| Crystal | Theory | Remark | 200 °C forward rate constant, log10(k/s⁻¹) | 300 °C forward rate constant, log10(k/s⁻¹) | 400 °C forward rate constant, log10(k/s⁻¹) | log10 of the site-normalized backward rate constant in s⁻¹ at unit coverages, 300 °C |
|---|---|---|---|---|---|---|
| decomposition of surface-bound Ru(C$_{2}$H$_{5}$) to surface-bound Ru(CH$_{3}$CH) and hydrogen adatom on Ru(10$\bar{1}$5) | harmonic transition-state theory on r2SCAN+rVV10//rev-vdW-DF2 | the same calculation in rev-vdW-DF2 missed its lab check on barriers | 9.5 | 10.1 | 10.6 | 6.7 |